Simulation summary

[r²SCAN] cubic aluminum phosphide, Sb at the P position (Sb_P), electrically neutral: Sb–Al interatomic distance (4 closest Al neighbours) = 2.58 Å, force constant k of the Sb–Al stretch (4 nearest Al atoms) = 7.1 eV/Å²